Calculated properties

Crystal; Symmetry; Functional; IP (HSE06, most stable facet) [eV]; EA (HSE06) [eV]
(010)-oriented GaInS₂Se surface; Cmc2₁, #36; HSE06, with the vacuum from r2SCAN+rVV10; 6.69; 4.58